DFT results

Q: What does r2SCAN meta-GGA give for fcc Rh(100) under a thin melt-quenched Al2O3 layer (layer of 52 atoms per nm², mean of 2 samples, 116 Å² surface cell) (remark: a learned potential made the layer)?
A: The average interfacial Rh-Al bond length (added atoms to substrate) is 2.89 Å and the average interfacial Rh-O bond length (added atoms to substrate) is 2.13 Å.

Task: estimate the r2SCAN meta-GGA result for Pnma Rh2Si(010) under a thin melt-quenched Al2O3 layer (layer of 50 atoms per nm², mean of 2 samples, 80 Å² surface cell) (remark: a learned potential made the layer).
Answer: average interfacial Rh-Al bond length (added atoms to substrate) 2.69 Å, average interfacial Rh-O bond length (added atoms to substrate) 2.31 Å, average interfacial Si-Al bond length (added atoms to substrate) 2.73 Å and average interfacial Si-O bond length (added atoms to substrate) 1.73 Å